Simulation summary

cubic zinc-blende AlN with 66.7% of the cations substituted by Ga, relaxed lattice parameters and positions (zero stress), one Ga32Al16N48 SQS, no configurational averaging / r²SCAN+rVV10 (remark: not checked against measurements) / E − Ewz: 19.9 meV per formula unit
amorphous Ta2O5 with 4.7 OH per nm² / HSE06//r²SCAN+rVV10 (remark: one small patch, and a learned potential made the glass; the surface is metastable, as it has a lower form; a thin slab's edges, which may be those of its other face) / EV relative to E_vac: -7.40 eV / absolute CBM position (vacuum level at 0): -2.55 eV
the reaction Ru(C2H5)Cp(CO)2* + O* → Ru(cyclo[CCHCHCHCH])(C2H5)(CO)2* + OH* on Ru(0001) precovered with 5.0 O per nm², 1.59 nm² cell / optB88-vdW//rev-vdW-DF2 (remark: the same calculation in rev-vdW-DF2 missed its lab check on clean surfaces' barriers; the clean surface's cell may differ in width) / ΔEa,app (covered − clean), with gas-phase reference states: 0.89 eV
Si(100)-(2×1), with one H on each dimer atom, band of the wag of CH2 bonded to two C (one mode per cell) at the reacting site after the step Si-H* + Si(nPr)(OMe)3 → Si-Si(nPr)(OMe)2* + MeOH, 1.2 nm² cell / r²SCAN+rVV10 (remark: the product may have lower forms) / vibrational frequency in the harmonic approximation: 1353 cm-1
thermal ALD of NiSi on Ni/Si-terminated NiSi(111) from Ni(iPr-amd)2, then SiCl4, then H2, doses: 10 Pa for 2 s then 100 Pa for 10 s then 100 Pa for 10 s, with 5 s purges, iPr-amd: N,N'-diisopropylacetamidinate / a mean-field microkinetic model on RPBE//rev-vdW-DF2 (worse than guessing on published processes) (remark: this model missed its lab check; growth from the precursor alone may be false; the precursor already loosens a ligand as it lands; the model has no sink for the precursor's carbon, so any that stays limits growth; no growth of NiSi; that may be false, as this functional puts deposition too far uphill) / net growth per cycle (GPC) of Ni at 400 °C: 0.00 atoms/nm² / net growth per cycle (GPC) of Si at 400 °C: 0.00 atoms/nm²
CoCl2⁺ + Br + 2e⁻ channel in electron ionization of gaseous CoCl2Br / B2GP-PLYP-D3(BJ)//ωB97X-D3(BJ) (remark: not checked against measurements) / Eth (thermochemical, 0 K): 11.78 eV
gas-phase reaction HfCl(NMe2)3 → Hf(NMe2)3 + Cl / a collision-limit estimate on ωB97M-V//PBE0-D3(BJ) (remark: not checked against measurements) / upper limit of log10 k∞ (k∞ in s⁻¹) at 200 °C: -43.8 / upper limit of log10 k∞ (k∞ in s⁻¹) at 300 °C: -33.1 / upper limit of log10 k∞ (k∞ in s⁻¹) at 400 °C: -25.6
a-Si3N4 with 4.3 NH2/nm² and 4.3 NH/nm², Mo(CO)6 adsorbed on a full inhibitor layer of acetylacetone (enol) (bound by Hacac + NH2* → C5H7O2* + NH3; 3.4 per nm²), lateral cell area: 1.16 nm² / ωB97M-V//r²SCAN+rVV10 (remark: not checked against measurements; one patch of a glass that a learned potential made; the slab has a lower form) / ΔE_ads for the molecularly adsorbed state (negative = stable): -0.54 eV
SiO2 on (110) silicon, Si dangling bond (backed by three Si, a centre of the Pb family) near the interface, 0.9 Å into the Si from interface 1, total charge 0, reaction: Si• + HCl → Si-Cl + H / r2SCAN (remark: one path at one site in one model; the released atom ends up bonded, not free; not checked against measurements) / forward energy barrier: 0.18 eV / reverse energy barrier: 1.18 eV / EFS − EIS: -1.00 eV
(Al_Hf, V_O) defect pair at the 180° domain wall parallel to (100) in the polar orthorhombic Pca2₁ phase of HfO2, wall without tetragonal-mode reversal or polar-layer shift, moving with O kept inside its metal tetrahedron, one q = +1 complex per 51 Å² of wall, located at (0, 0, 0) and (0.25, -0.25, 0.25) in the non-polar parent cell, 3-fold O site / r²SCAN+rVV10 (remark: not checked against measurements; the wall slides freely from some places; the fixed cell favours places midway through a step; depends on the cell's width; a well on the path isn't counted; uncorrected for its images' field, which can attract the wall) / Ea for domain-wall motion past the defect (overall, easy direction): 0.563 eV / overall activation energy for the domain wall to cross the defect, harder direction: 1.282 eV
adsorbate-free W(110), surface W atom (bonded to H and 10 W, and to C and Ga of the adsorbate; 0.1 Å above the adsorbate-free surface's top heavy atom) beside reacted GaMe3 (split into CH3Ga (on W) and 2 × CH3 (on W)), adsorption density 0.88 nm⁻² / r²SCAN on r²SCAN+rVV10 geometries (remark: other products may be lower) / ground-state Bader charge of W: 0.19 e / QTAIM charge of W in the presence of the core hole, including the hole's charge: -0.40 e
gas-phase protolysis Co(tmeda)Cl2 + HCOOH → Co(tmeda)(HCOO)Cl + HCl, tmeda: tetramethylethylenediamine / collision-limit rate theory on PBE0-D3(BJ)//ωB97X-D3(BJ) (remark: the same calculation in ωB97M-V missed its lab check on rates; no saddle was found, and the real rate may be far lower; a second search found a slower path, over a saddle) / upper-bound log₁₀[k∞(100 °C)/(cm³ molec⁻¹ s⁻¹)]: -15.4 / upper-bound log₁₀[k∞(200 °C)/(cm³ molec⁻¹ s⁻¹)]: -14.3 / upper-bound log₁₀[k∞(300 °C)/(cm³ molec⁻¹ s⁻¹)]: -13.7 / upper-bound log₁₀[k∞(400 °C)/(cm³ molec⁻¹ s⁻¹)]: -13.2
WSi2 (I4/mmm), Ni migration by the vacancy mechanism, on Si's site, paired with a vacancy of Si / r2SCAN (remark: not checked against measurements; a lower, disordered structure isn't counted; activation energies built on it missed their lab check) / Em in the (001) plane: 0.44 eV / upper-bound activation energy for migration in three dimensions: 2.26 eV / maximum saddle-point energy of the dopant-moving jumps, with the lowest dopant–vacancy pair as zero: 0.44 eV
solid Ga(C7H9N)Cl2H (C7H9N has SMILES Cc1cncc(C)c1), P21/c molecular crystal with 4 formula units in the primitive unit cell / rev-vdW-DF2 (remark: this method missed its lab check on differences between like compounds; melting and decomposition are ignored; this method overstates metal-organics' vapor pressures, on average over tenfold; this functional's sublimation energies depend on the pseudopotentials) / decadic logarithm of the saturation pressure p_sat in Pa at 25 °C: -3.4 / decadic logarithm of the saturation pressure p_sat in Pa at 100 °C: 0.6 / decadic logarithm of the saturation pressure p_sat in Pa at 150 °C: 2.4 / decadic logarithm of the saturation pressure p_sat in Pa at 200 °C: 3.9 / sublimation temperature at 1 Torr vapor pressure: 414 K
Ni (Fm-3m), P on Ni's site / RPBE (remark: this method missed its lab check) / relaxation volume ΔV_rel: -1.2 Å3 / dE_f/dε for biaxial strain in the (111) plane, tension positive: 19 meV/% / strain coefficient of the formation energy for uniaxial stress along [100], tension positive: 4 meV/%
Li/Ga co-substituted wurtzite ZnO with cation-site fractions of 4.17% Li and 4.17% Ga, relaxed lattice parameters and positions (zero stress), one Zn44Li2Ga2O48 SQS, no configurational averaging / r²SCAN+rVV10 / ECN of Zn: 4.0 / mean bond length of zinc atoms: 1.965 Å / ECN of Li: 4.0 / mean bond length of lithium atoms: 1.962 Å / ECN of Ga: 4.0 / mean bond length of gallium atoms: 1.863 Å